crystal  system  functional  remark  result
reaction of Si(SiH3)2(OH)-H with H3O⁺ in water that cleaves the Si-H bond by acid hydrolysis (cluster model of silicon)  microsolvated by 3 additional H2O, c(etchant) = 1 mol/L, direct path without an adduct  PBE0-D3(BJ)/SMD//B3LYP-D4  this method missed its lab check; probably too high, as the hydronium must stay beside the bond  Gibbs free energy of activation ΔG‡ at 25 °C for the greatest climb from the reactants or any previously reached minimum 108.3 kJ mol⁻¹; decadic logarithm of the Eyring–Polanyi rate per bond in s⁻¹ at 25 °C with etchant at 1 mol dm⁻³ -6.2
wet-etch reaction in which liquid water breaks the Ge-Ge bond of germanium modeled as a Ge(GeH3)(OH)2-GeH3 cluster  +2 explicit H2O, pure H2O, direct, no adduct, not the lowest path found  LC-ωPBE-D3(BJ)/SMD//B3LYP-D4  this method missed its lab check; ωB97M-V's barriers for Ge and SiGe are far above those from measured etch rates  Gibbs free energy of activation ΔG‡ at 25 °C for the greatest climb from the reactants or any previously reached minimum 164.2 kJ mol⁻¹
the aqueous cleavage of the Si-Si bond of SiH(OH)-Si on an edge of a ten-atom cage cut from silicon and capped with H, as on a (100) face (a cluster model of silicon) by NH2O⁻  3 further explicit waters, etchant at 1 mol/L, associative path  ωB97M-V/SMD//B3LYP-D4  this method missed its lab check  Gibbs free energy of activation ΔG‡ at 25 °C for the greatest climb from the reactants or any previously reached minimum 42.7 kJ mol⁻¹; decadic logarithm of the Eyring–Polanyi rate per bond in s⁻¹ at 25 °C with etchant at 1 mol dm⁻³ 5.3; common logarithm of the per-bond second-order rate constant k2 in L mol⁻¹ s⁻¹ (Eyring theory, 25 °C, infinite dilution) 9.5
aqueous cleavage of the Ge-Ge bond of Ge(OGeH3)(GeH3)2-GeH3 (a cluster model of germanium under its native oxide) by HF2⁻  3 additional explicit waters, etchant concentration 1 mol/L, associative mechanism, alternative to the lowest-energy path located  r2SCAN-D4/SMD//B3LYP-D4  this method missed its lab check; rough, as a constrained structure stands in for a saddle; ωB97M-V's barriers for Ge and SiGe are far above those from measured etch rates  Gibbs free energy of activation ΔG‡ at 25 °C for the greatest climb from the reactants or any previously reached minimum 127.4 kJ mol⁻¹
Ti–N bond cleavage in Ti(OH)3-NHTi(OH)3 (a cluster model of the oxidized titanium nitride surface) by Cl⁻ in aqueous solution  plus 3 explicit H2O, etchant conc. 1 M, route beginning with attachment of the incoming group to the metal  LC-ωPBE-D3(BJ)/SMD//B3LYP-D4  this method missed its lab check; the metal has fewer neighbors than in many solids, so may react far more easily than its film; the metal may hold too few waters; ωB97M-V's barriers on metals are below measured ones; forms with a further bridge, which can be much lower, were left out  Gibbs free energy of activation ΔG‡ at 25 °C for the greatest climb from the reactants or any previously reached minimum 37.6 kJ mol⁻¹; decadic logarithm of the Eyring–Polanyi rate per bond in s⁻¹ at 25 °C with etchant at 1 mol dm⁻³ 6.2
NH3-assisted oxidation by H2O2 in water of the Ge-Si bond in a Ge(OH)3-SiH3 cluster representing SiGe  multi-step oxidation pathway, 3 extra explicit waters, 1 mol L⁻¹ pre-associated etchant  ωB97M-V/C-PCM//B3LYP-D4  this method missed its lab check; ωB97M-V's barriers for Ge and SiGe are far above those from measured etch rates  Gibbs free energy of activation ΔG‡ at 25 °C for the greatest climb from the reactants or any previously reached minimum 66.2 kJ mol⁻¹; log10 of the Eyring rate constant per bond (s⁻¹) at 25 °C and 1 M preassociated etchant 1.2
reaction of HF and H3O⁺ with GeH(OH)2-GeH3 in water breaking the Ge-Ge bond (cluster model of Ge)  associative mechanism, not the lowest pathway located, 3 additional explicit waters, preformed etchant complex at 1 mol/L  PBE0-D3(BJ)/SMD//B3LYP-D4  this method missed its lab check; ωB97M-V's barriers for Ge and SiGe are far above those from measured etch rates  Gibbs free energy of activation ΔG‡ at 25 °C for the greatest climb from the reactants or any previously reached minimum 158.9 kJ mol⁻¹
reaction in water of the HF2⁻ anion with the silicon nitride model compound SiF3-N(SiH3)2 to break the Si–N bond  6 additional explicit waters, etchant concentration 1 mol/L, associative mechanism, alternative to the lowest-energy path located  r2SCAN-D4/SMD//B3LYP-D4  this method missed its lab check; rough, as a constrained structure stands in for a saddle; ωB97M-V's Si-N barriers are far below those from measured etch rates  Gibbs free energy of activation ΔG‡ at 25 °C for the greatest climb from the reactants or any previously reached minimum 39.2 kJ mol⁻¹
splitting of the silicon–hydrogen bond of SiH(GeH3)(OH)–H (a cluster mimicking SiGe) by the OH⁻ anion in water  3 additional explicit waters, etchant concentration 1 mol/L, associative mechanism, alternative to the lowest-energy path located  PBE0-D3(BJ)/SMD//B3LYP-D4  this method missed its lab check  Gibbs free energy of activation ΔG‡ at 25 °C for the greatest climb from the reactants or any previously reached minimum 59.8 kJ mol⁻¹
splitting of the silicon–hydrogen bond of SiH2(GeH3)–H (a cluster mimicking SiGe) by the NH2O⁻ anion in water  1 M etchant, 3 more waters treated explicitly, associative channel  DLPNO-CCSD(T)/CBS//B3LYP-D4 plus ωB97M-V/SMD solvation  this method missed its lab check  Gibbs free energy of activation ΔG‡ at 25 °C for the greatest climb from the reactants or any previously reached minimum 81.2 kJ mol⁻¹; decadic logarithm of the Eyring–Polanyi rate per bond in s⁻¹ at 25 °C with etchant at 1 mol dm⁻³ -1.4
In-P bond breaking by OH⁻(aq) in InP modeled as an In(OH)2(H2O)-PH2 cluster  explicit solvation +2 H2O, 1 M etchant, an alternative to the best path found, hydrolysis mechanism  ωB97M-V/C-PCM//B3LYP-D4  this method missed its lab check; the vibrations don't confirm a saddle; the metal has fewer neighbors than in many solids, so may react far more easily than its film; the metal may hold too few waters; ωB97M-V's barriers on metals are below measured ones  Gibbs free energy of activation ΔG‡ at 25 °C for the greatest climb from the reactants or any previously reached minimum 138.0 kJ mol⁻¹
reaction in water of the OH⁻ anion with the silicon nitride model compound Si(OH)3-NHSiH3 to break the Si–N bond  2 additional explicit waters, etchant concentration 1 mol/L, associative mechanism, alternative to the lowest-energy path located  PBE0-D3(BJ)/SMD//B3LYP-D4  this method missed its lab check; ωB97M-V's Si-N barriers are far below those from measured etch rates  Gibbs free energy of activation ΔG‡ at 25 °C for the greatest climb from the reactants or any previously reached minimum 61.0 kJ mol⁻¹
the aqueous cleavage of the Si-N bond of Si(OH)3-NHSi(NH2)3 (a cluster model of silicon nitride) by water (helped by H3PO4)  3 further explicit waters, etchant at 1 mol/L, associative path  r2SCAN-D4/SMD//B3LYP-D4  this method missed its lab check; ωB97M-V's Si-N barriers are far below those from measured etch rates  Gibbs free energy of activation ΔG‡ at 25 °C for the greatest climb from the reactants or any previously reached minimum 60.1 kJ mol⁻¹; decadic logarithm of the Eyring–Polanyi rate per bond in s⁻¹ at 25 °C with etchant at 1 mol dm⁻³ 2.3
Si–N bond cleavage in the silicon nitride cluster model Si(NHSiH3)F2-NHSiH3 by two HF molecules in aqueous solution  associative mechanism, not the lowest pathway located, 3 additional explicit waters, preformed etchant complex at 1 mol/L  r2SCAN-D4/SMD//B3LYP-D4  this method missed its lab check; rough, as a constrained structure stands in for a saddle; ωB97M-V's Si-N barriers are far below those from measured etch rates  Gibbs free energy of activation ΔG‡ at 25 °C for the greatest climb from the reactants or any previously reached minimum 47.8 kJ mol⁻¹
splitting of ZrF3-OZr(OH)3 (ZrO2 model cluster) at the Zr–O bond by H2O2 (its O–O bond remaining unbroken) under aqueous conditions  plus 3 explicit H2O, etchant conc. 1 M, route beginning with attachment of the incoming group to the metal  LC-ωPBE-D3(BJ)/SMD//B3LYP-D4  this method missed its lab check; the metal has fewer neighbors than in many solids, so may react far more easily than its film; the metal may hold too few waters; ωB97M-V's barriers on metals are below measured ones; forms with a further bridge, which can be much lower, were left out  Gibbs free energy of activation ΔG‡ at 25 °C for the greatest climb from the reactants or any previously reached minimum 53.5 kJ mol⁻¹; decadic logarithm of the Eyring–Polanyi rate per bond in s⁻¹ at 25 °C with etchant at 1 mol dm⁻³ 3.4
SnO2 etching by aqueous HF2⁻ plus NH4⁺ (cluster Sn(OH)3-OSn(OH)3, Sn-O bond broken)  via initial addition of the incoming ligand to the metal, 1 M etchant as a preformed complex, 3 added explicit waters  ωB97M-V/C-PCM//B3LYP-D4  this method missed its lab check; the metal has fewer neighbors than in many solids, so may react far more easily than its film; the metal may hold too few waters; ωB97M-V's barriers on metals are below measured ones; forms with a further bridge, which can be much lower, were left out  Gibbs free energy of activation ΔG‡ at 25 °C for the greatest climb from the reactants or any previously reached minimum 49.0 kJ mol⁻¹; log10 of the Eyring rate constant per bond (s⁻¹) at 25 °C and 1 M preassociated etchant 4.2
Si-O bond breaking by HF2⁻(aq) in SiO2 modeled as a Si(OH)F2-OSiH3 cluster  1 M etchant, 6 more waters treated explicitly, associative channel  LC-ωPBE-D3(BJ)/SMD//B3LYP-D4  this method missed its lab check  Gibbs free energy of activation ΔG‡ at 25 °C for the greatest climb from the reactants or any previously reached minimum 33.4 kJ mol⁻¹
aqueous cleavage of the Si-Si bond of SiF3-SiH2PH2 (a cluster model of phosphorus-doped silicon) by HF  1 M etchant, 3 more waters treated explicitly, associative channel  ωB97M-V/SMD//B3LYP-D4  this method missed its lab check  Gibbs free energy of activation ΔG‡ at 25 °C for the greatest climb from the reactants or any previously reached minimum 104.8 kJ mol⁻¹; decadic logarithm of the Eyring–Polanyi rate per bond in s⁻¹ at 25 °C with etchant at 1 mol dm⁻³ -5.6; common logarithm of the per-bond second-order rate constant k2 in L mol⁻¹ s⁻¹ (Eyring theory, 25 °C, infinite dilution) -5.6
oxidative attack of aqueous H2O2, accompanied by the F⁻ ion, on the Si–Ge bond of the SiGe model cluster SiH2(OH)-GeH3  multi-step oxidation pathway, 3 extra explicit waters, 1 mol L⁻¹ pre-associated etchant  ωB97M-V/SMD//B3LYP-D4  this method missed its lab check; ωB97M-V's barriers for Ge and SiGe are far above those from measured etch rates  Gibbs free energy of activation ΔG‡ at 25 °C for the greatest climb from the reactants or any previously reached minimum 68.2 kJ mol⁻¹; log10 of the Eyring rate constant per bond (s⁻¹) at 25 °C and 1 M preassociated etchant 0.9
B-O bond cleavage of BF2-OSi(OH)3 (borosilicate glass cluster) by two HF in aqueous solution  associative mechanism, not the lowest pathway located, 3 additional explicit waters, preformed etchant complex at 1 mol/L  ωB97M-V/SMD//B3LYP-D4  this method missed its lab check; rough, as a constrained structure stands in for a saddle  Gibbs free energy of activation ΔG‡ at 25 °C for the greatest climb from the reactants or any previously reached minimum 80.0 kJ mol⁻¹
HO2⁻ attack on the Ti-N bond of Ti(OH)3-NHTi(OH)3 in water, with the O-O bond of HO2⁻ kept intact (cluster model of an oxidised Ti nitride surface)  plus 3 explicit H2O, etchant conc. 1 M, route beginning with attachment of the incoming group to the metal  r2SCAN-D4/SMD//B3LYP-D4  this method missed its lab check; the metal has fewer neighbors than in many solids, so may react far more easily than its film; the metal may hold too few waters; ωB97M-V's barriers on metals are below measured ones; forms with a further bridge, which can be much lower, were left out  Gibbs free energy of activation ΔG‡ at 25 °C for the greatest climb from the reactants or any previously reached minimum 20.4 kJ mol⁻¹; decadic logarithm of the Eyring–Polanyi rate per bond in s⁻¹ at 25 °C with etchant at 1 mol dm⁻³ 9.2
reaction in which H2O2 in water oxidizes the gallium–arsenic bond of the GaAs model cluster Ga(OH)2(H2O)-AsH2  concerted oxidation pathway, an alternative to the lowest one located, 6 additional explicit waters, etchant concentration 1 mol/L  r2SCAN-D4/SMD//B3LYP-D4  this method missed its lab check; a closed shell was kept, though an open one is lower; the metal has fewer neighbors than in many solids, so may react far more easily than its film; the metal may hold too few waters; ωB97M-V's barriers on metals are below measured ones  Gibbs free energy of activation ΔG‡ at 25 °C for the greatest climb from the reactants or any previously reached minimum 57.3 kJ mol⁻¹
the aqueous cleavage of the Si-O bond of Si(OH)3-OAl(OH)3⁻ (a cluster model of a silicate of Al) by water (helped by H3PO4)  3 further explicit waters, etchant at 1 mol/L, an alternative to the lowest path found, associative path  LC-ωPBE-D3(BJ)/SMD//B3LYP-D4  this method missed its lab check; the metal has fewer neighbors than in many solids, so may react far more easily than its film; the metal may hold too few waters; forms with a further bridge, which can be much lower, were left out  Gibbs free energy of activation ΔG‡ at 25 °C for the greatest climb from the reactants or any previously reached minimum 72.2 kJ mol⁻¹
Si–N bond-breaking reaction between HF and SiF3-NHSiH3 (silicon nitride in the cluster approximation) under aqueous conditions  1 M etchant, 2 more waters treated explicitly, associative channel  PBE0-D3(BJ)/SMD//B3LYP-D4  this method missed its lab check; rough, as its top isn't a saddle; ωB97M-V's Si-N barriers are far below those from measured etch rates  Gibbs free energy of activation ΔG‡ at 25 °C for the greatest climb from the reactants or any previously reached minimum 41.8 kJ mol⁻¹; decadic logarithm of the Eyring–Polanyi rate per bond in s⁻¹ at 25 °C with etchant at 1 mol dm⁻³ 5.5
wet-etch step in which HF in water breaks the Si-Ge bond of the SiGe cluster model SiH2(GeH3)-GeH3  6 additional explicit waters, etchant concentration 1 mol/L, associative mechanism, alternative to the lowest-energy path located  r2SCAN-D4/SMD//B3LYP-D4  this method missed its lab check; ωB97M-V's barriers for Ge and SiGe are far above those from measured etch rates  Gibbs free energy of activation ΔG‡ at 25 °C for the greatest climb from the reactants or any previously reached minimum 90.1 kJ mol⁻¹
aqueous cleavage of the Si-C bond of Si(OH)-CH2 at a corner of the cage Si4(CH2)6, whose other corners bear H (a cluster model of SiC) by water  3 further explicit waters, in pure water, a second alternative to the lowest path found, direct path with no adduct  r2SCAN-D4/SMD//B3LYP-D4  this method missed its lab check  Gibbs free energy of activation ΔG‡ at 25 °C for the greatest climb from the reactants or any previously reached minimum 190.7 kJ mol⁻¹
silicon nitride wet-etch step in which aqueous HF with HCl breaks the Si-N bond of the model cluster Si(NHSiH3)(NH2)2-NHSiH3  associative mechanism, not the lowest pathway located, 3 additional explicit waters, preformed etchant complex at 1 mol/L  LC-ωPBE-D3(BJ)/SMD//B3LYP-D4  this method missed its lab check; ωB97M-V's Si-N barriers are far below those from measured etch rates  Gibbs free energy of activation ΔG‡ at 25 °C for the greatest climb from the reactants or any previously reached minimum 29.6 kJ mol⁻¹
aqueous oxidation of the Si-P bond of SiH2(OH)-PH2 (a cluster model of phosphorus-doped silicon) by H2O2 with F⁻  multi-step oxidation pathway, 3 extra explicit waters, 1 mol L⁻¹ pre-associated etchant  ωB97M-V/C-PCM//B3LYP-D4  this method missed its lab check  Gibbs free energy of activation ΔG‡ at 25 °C for the greatest climb from the reactants or any previously reached minimum 75.3 kJ mol⁻¹; log10 of the Eyring rate constant per bond (s⁻¹) at 25 °C and 1 M preassociated etchant -0.4
Zr–O bond-breaking step in the wet etching of ZrO2 (modeled by the Zr(OH)3-OZr(OH)3 cluster) by aqueous HO2⁻ with retention of the etchant's O–O bond  plus 3 explicit H2O, etchant conc. 1 M, route beginning with attachment of the incoming group to the metal  r2SCAN-D4/SMD//B3LYP-D4  this method missed its lab check; the metal has fewer neighbors than in many solids, so may react far more easily than its film; the metal may hold too few waters; ωB97M-V's barriers on metals are below measured ones; forms with a further bridge, which can be much lower, were left out  Gibbs free energy of activation ΔG‡ at 25 °C for the greatest climb from the reactants or any previously reached minimum 37.2 kJ mol⁻¹; decadic logarithm of the Eyring–Polanyi rate per bond in s⁻¹ at 25 °C with etchant at 1 mol dm⁻³ 6.3
aqueous Si-N bond scission in Si(NHSiH3)(NH2)2-NH2 (a cluster representing silicon nitride) by H3PO4 in the presence of H3O⁺  associative route in 1 M pre-associated etchant with 3 extra explicit solvent waters  r2SCAN-D4/SMD//B3LYP-D4  this method missed its lab check; ωB97M-V's Si-N barriers are far below those from measured etch rates  Δ‡G at 25 °C (greatest increase from the reactants or any preceding local minimum, counting those off the path) 36.6 kJ mol⁻¹; log10 of the Eyring rate constant per bond (s⁻¹) at 25 °C and 1 M preassociated etchant 6.4
rupture of the Si-C bond between SiF3 and CH=CH2 by HF2⁻ in water (a cluster model of low-k, pristine or post-plasma)  1 M etchant, 3 more waters treated explicitly, associative channel  DLPNO-CCSD(T)/CBS//B3LYP-D4 plus ωB97M-V/SMD solvation  this method missed its lab check  Gibbs free energy of activation ΔG‡ at 25 °C for the greatest climb from the reactants or any previously reached minimum 93.9 kJ mol⁻¹; decadic logarithm of the Eyring–Polanyi rate per bond in s⁻¹ at 25 °C with etchant at 1 mol dm⁻³ -3.7
aqueous cleavage of the Si-N bond of Si(OPO(OH)2)(OH)2-NHSiH3 (a cluster model of nitride in phosphoric acid) by H2F3⁻  1 M etchant, 3 more waters treated explicitly, associative channel  LC-ωPBE-D3(BJ)/SMD//B3LYP-D4  this method missed its lab check; ωB97M-V's Si-N barriers are far below those from measured etch rates  Gibbs free energy of activation ΔG‡ at 25 °C for the greatest climb from the reactants or any previously reached minimum 22.7 kJ mol⁻¹; decadic logarithm of the Eyring–Polanyi rate per bond in s⁻¹ at 25 °C with etchant at 1 mol dm⁻³ 8.8